Calculated properties

Formula	Symmetry	System	Method	Remark	E_surf [J/m^2]
In6P5As	C2	(100) surface, 6.3 Å film	HISS	doubtful: it includes the strain energy of another functional's geometry	0.8
ScTe2	Immm	(100) facet, 11.7 Å film	PBEsol	-	0.8
MgHg4Te5	R3m	(010) surface, 4.6 Å film	r2SCAN	-	0.2
RbCuO2	C2/c	(100) facet, 6.4 Å film	r2SCAN	-	0.3
Hf2TiRh3	P4/mmm	(101) facet, 8.8 Å film	MS0	doubtful: it includes the strain energy of another functional's geometry	2.3
ZrAuIn	P-62m	(10-10) facet, 12.4 Å film	BEEF-vdW	doubtful: it includes the strain energy of another functional's geometry	1.3
Y2ScCu3	P4/mmm	(101) facet, 12.7 Å film	PBEsol	-	1.6
Co2AuSn4	R-3m	(0001) facet, 9.0 Å film	r2SCAN	-	0.9
InGa2Al2Sb5	Cm	(010) facet, 8.8 Å film	HSE06	-	0.5
InAlAsSb	Pmmn	(100) facet, 7.5 Å film	HSE06	doubtful: it includes the strain energy of another functional's geometry	0.3
calcium hexafluorotitanate (CaTiF6)	Fm-3m	(110) facet, 11.6 Å film	PET-MAD-S 1.6 (machine-learned potential)	-	0.6
FeCo2Pt3Ni2	P4mm	(110) surface, 7.6 Å film	PBEsol	-	2.5